DFT results

We ran BEEF-vdW on rescaled rev-vdW-DF2 geometries on subsurface N_i at the Si/Ti-terminated C54-TiSi2(131) surface (axes a < b < c, the most weakly bound atom of an adsorbed layer of 5.4 N atoms/nm² (4 per cell), with the others left on the surface, most stable site up to 2.15 Å deep) (remark: the same calculation in rev-vdW-DF2 missed its lab check on pure metals; metastable, as a structure with a displaced host atom lies lower) and found that its energy with respect to surface-adsorbed N is 1.11 eV. When PdSi (Pnma, #62) is calculated with PBEsol on rescaled r²SCAN geometries (remark: not checked against measurements), the ballistic conductance per cross-sectional area of the bulk crystal for [001] transport at 300 K is 0.463 ×10¹⁵ S/m².